Task: estimate the r²SCAN result for t-Hf₀.₅Zr₀.₅O₂ (space group P42/nmc) with 6.25% La on cation sites, 1.56% compensating V_O and 1.56% uncompensated V_O, each per O site (stress-free, one quasi-random Hf15Zr15La2O62 cell) (remark: not checked against measurements; the tetragonal cell is distorted, and is tetragonal only on average; the cell is held, and may deform if free).
Answer: average high-frequency dielectric constant ε_∞ 5.04